Simulation summary

HSE gives a-Se44Ge26As24Ga6 (remark: a learned potential made the glass) a calculated band gap (tail states excluded) of 1.83 eV. r2SCAN+D3 predicts that amorphous Si20Ge18Te34.1Se27.9 (remark: a learned potential made the glass) has a calculated band gap (tail states excluded) of 1.36 eV.